Simulation summary

We ran r2SCAN+SOC on a (100)-oriented YAu surface (Cmcm) (9.2 Å thick layer) and found that its work function is 3.21 eV.
We ran SOGGA on Ti2Nb5Mo (I4/mmm) and found that its density of states within about 0.2 eV of the Fermi level is 1.581 states/eV per atom.
We ran PBEsol+D3 on a neutral Zn vacancy (site 1 of 2) in Mg3Zn3S5Se (Cm) (36-atom cell) and found that its calculated widest gap near the Fermi level is 1.178 eV and its calculated gap between filled and empty levels is 1.178 eV.
When MgFeAlO4 (Imma) is calculated with DFT-HSE06 (remark: not the ground state), the formation energy is -2.56 eV per atom.